DFT results

Crystal, Space group, System, Theory, Remark, Substitution energy [eV]
Hf5TiN6, "P-6m2, #187", "Sn replacing Ti (SnTi), on 1 of 4 sublattice sites", PET-MAD-S 1.6 (machine-learned potential), -, 6.41
InAl2P2As, "P6_3mc, #186", "Ge replacing As (GeAs), on 1 of 8 sublattice sites", HSE06 hybrid DFT, doubtful: it includes the strain energy of another functional's geometry, 1.56
L12 MnPt3, "Pm-3m, #221", "Al replacing Mn (AlMn), on 1 of 8 sublattice sites", r2SCAN meta-GGA, -, -0.75
Co2WSi3, "P-4m2, #115", "Nb replacing W (NbW), on 1 of 4 sublattice sites", HSE06 hybrid DFT, -, -0.78
Cu2HgSnTe4, "I-42m, #121", "P replacing Te (PTe), on 1 of 16 sublattice sites", SG4, doubtful: it includes the strain energy of another functional's geometry, 0.43
SeO2, Pmc21, "Al substituting for Se (site 2 of 2), 1 in 8", HSE06+D3(BJ), doubtful: it includes the strain energy of another functional's geometry, -3.59
LaAuOS, "P2_1, #4", "N replacing O (NO) (site 2 of 2), on 1 of 8 sublattice sites", HSE06 hybrid DFT, doubtful, 5.76
MgAg2TiS4, I-4, "Br substituting for S, 1 in 16", r2SCAN meta-GGA, -, 0.48
Hf3Ir2CuAl3, P31m, "Au substituting for Ir, 1 in 6", r2SCAN meta-GGA, -, 1.08
Pt2SSeTe2, P-3m1, "As substituting for S, 1 in 6", DFT-LDA, doubtful: it includes the strain energy of another functional's geometry, 0.28
Pd8Au3, "C2/m, #12", "Ag replacing Au (AgAu) (next to 12 Pd), on 1 of 9 sublattice sites", DFT (PBEsol), -, 0.15
BaRh2Sb, "R-3m, #166", "Si replacing Sb (SiSb), on 1 of 8 sublattice sites", HSE06 hybrid DFT, -, 0.26